Computed values

According to r²SCAN, Lu3ScC2F4 (Cm) has a formation energy from the elements of -2.70 eV per atom.
At the PET-OMAD-S (machine-learned potential) level, LaAu<sub>2</sub>ZnAl (I-4m2, tetragonal) shows a formation energy from the elements of -0.63 eV per atom.
According to PBEsol+D3(BJ), C<sub>3</sub>Sn<sub>3</sub>Si<sub>2</sub> (Cm, monoclinic) (remark: doubtful: it includes the strain energy of another functional's geometry) has a formation energy from the elements of 0.55 eV per atom.
According to LDA, Ti2Nb3N5 (I4/mmm) (remark: doubtful: it includes the strain energy of another functional's geometry) has a formation energy from the elements of -1.94 eV per atom.